DFT results

| formula | system | functional | remark | shortest bond length Si-O [Å] | longest bond length Si-O [Å] | bond length Si-N (to the adsorbate) [Å] |
|---|---|---|---|---|---|---|
| a-SiO2 (4.1 OH/nm²) | surface Si atom (bonded to 4 O, and to N of the adsorbate; 1.5 Å below the adsorbate-free surface's top heavy atom) beside intact adsorbed Al(NMe2)3, at a coverage of 0.69/nm² | r²SCAN+rVV10 | one small patch, and a learned potential made the glass; the surface is metastable, as it has a lower form; at best metastable, as a reacted form is lower | 1.61 | 1.79 | 2.07 |